We ran r2SCAN on r2SCAN+rVV10 geometries on a Sb atom (in C2H7NOSb; bonded to O and N, and to O of the surface) of the adsorbed product of the step O-Sb(NMe2)2* + H2O → O-Sb(NMe2)(OH)* + HNMe2 (earlier: Sb(NMe2)3 binds at O-H and loses NMe2 as HNMe2) on SiO2(101) (α-cristobalite, single SiOH: 4.9 nm⁻²) (coverage 0.61 per nm²) (remark: the product may have lower forms; less sure, as electrons probably drifted into a level that the hole pulls down) and found that its Bader charge of Sb (with the core hole, counting its charge) is 2.18 e and its adsorbate's gain of Bader electrons with the core hole (which overstates the charge transfer) is 0.22.
When an adatom of molybdenum on the C11b MoSi2(110) surface with a top layer of both molybdenum and silicon (ideal cut) is calculated with r2SCAN + transition-state theory with r2SCAN vibrations (remark: this method missed its lab check on pure metals' adatoms; its lowest form is Mo on Si's site plus Si adatom; uses lower magnetic states in which it wasn't relaxed; this ideal face wouldn't be stable in equilibrium; may not be converged with the cell's size), the log10 of the surface mass-transport diffusivity δD in cm³/s at 100 °C (across [-110], stoichiometric crystal) is -59.7, the log10 of the surface mass-transport diffusivity δD in cm³/s at 300 °C (across [-110], stoichiometric crystal) is -42.3 and the log10 of the surface mass-transport diffusivity δD in cm³/s at 400 °C (across [-110], stoichiometric crystal) is -37.5.
We ran r2SCAN+rVV10 on a 3-atom Fe cluster on bare AlN(10-10) (unreacted with the surface) (remark: this method missed its lab check; the heaped form may be barely stable, or a saddle) and found that its energy of the heaped or upright form less the flat-lying form is 1.15 eV.
We ran harmonic transition-state theory on optB88-vdW//rev-vdW-DF2 on IrO(chd)* → Ir(chd)* + O* on the Ir(100) surface (chd: 1,3-cyclohexadiene) (remark: the same calculation in rev-vdW-DF2 missed its lab check on barriers) and found that its log10 of the forward rate constant in s⁻¹ (200 °C) is 6.8, its log10 of the forward rate constant in s⁻¹ (300 °C) is 7.8, its log10 of the forward rate constant in s⁻¹ (400 °C) is 8.6 and its log10 of the backward rate constant in s⁻¹ (300 °C, per site at unit coverages) is 5.0.
We ran HSE06 on a Bi_Zr center in monoclinic zirconium oxide [P21/c] (charge 0, spin 1/2, about C1 symmetry, nucleus: O with 3 Zr at 2.13 to 2.26 Å and 1 Bi at 2.35 Å, 2.35 Å from the atom with the most spin) (remark: this charge is never the stable one) and found that its principal ¹⁷O hyperfine value (smallest in size) is -17.5 MHz, its principal ¹⁷O hyperfine value (middle in size) is -17.6 MHz, its principal ¹⁷O hyperfine value (largest in size) is -47.0 MHz and its core-polarization part of the isotropic ¹⁷O hyperfine coupling is 7.83 MHz.
We ran ωB97M-V//ωB97X-D3(BJ) on the reaction AlH(CH3)2 + CH3C(O)OH → AlH(CH3C(O)O)(CH3) + CH4 in the gas phase and found that its reaction enthalpy at 298 K is -219.6 kJ/mol, its Gibbs energy of reaction at 100 °C and 1 bar is -201.3 kJ/mol, its Gibbs energy of reaction at 200 °C and 1 bar is -196.5 kJ/mol, its Gibbs energy of reaction at 300 °C and 1 bar is -191.7 kJ/mol and its Gibbs energy of reaction at 400 °C and 1 bar is -186.8 kJ/mol.
When adsorbed NiCl on NiSi(111) (mixed Ni/Si termination, Cl precoverage 6.9 nm⁻²) (1.16 nm² cell) is calculated with optB88-vdW//rev-vdW-DF2 (remark: the same calculation in rev-vdW-DF2 missed its lab check on clean surfaces; the layer rearranges into a higher form than its reference, and a lower one may exist), the formation energy (against Ni(s), HCl(g) and H2(g)) is -0.85 eV and the change in adsorption energy from the clean surface (positive if weaker) is 1.06 eV.
We ran RPBE//r2SCAN+rVV10 on the etch step (*N)2(*NH)Ge(NH2) + HCl(g) → (*N)2(*NH)GeCl + NH3(g) (HCl replacing NH2; Ge in place of the reacting Si atom) on β-phase Si3N4 (0001) surface functionalized with NH2 at 6.0 groups/nm² and NH at 6.0 groups/nm² (1.50 nm² cell) (remark: not checked against measurements) and found that its reaction energy (from the separated reactants to the separated products) is -0.69 eV, its reaction energy (from the separated reactants to the adsorbed products, before desorption) is -0.71 eV and its desorption energy of the gaseous product is 0.01 eV.